Calculated properties

the gas-phase dissociative ionization e⁻ + C2F3Br → CFBr + CF2⁺ + 2 e⁻ (parent molecule: bromotrifluoroethylene) was studied in ωB97M-V//ωB97X-D3(BJ), where its thermochemical threshold energy at 0 K equals 14.90 eV.
dissociative ionization of gaseous GaH$_2$(NH$_3$) into GaH(NH$_3$) + H⁺ + 2 e⁻ by electron impact was studied in CCSD(T)//ωB97X-D3(BJ) (remark: not checked against measurements), where its thermochemical threshold energy at 0 K equals 15.58 eV.
dissociative electron capture by gaseous NiOCl to give NiCl + O⁻ was studied in CCSD(T)//ωB97X-D3(BJ) (remark: not checked against measurements; some of this molecule's thresholds have a large triples correction), where its thermochemical threshold energy at 0 K equals 2.43 eV.
Within B2GP-PLYP-D3(BJ)//ωB97X-D3(BJ), the gas-phase dissociative ionization e⁻ + Te(OH)(OEt) → Te(OH) + OEt⁺ (rearranged) + 2 e⁻ (remark: not checked against measurements) is found to have a thermochemical threshold energy at 0 K of 8.66 eV.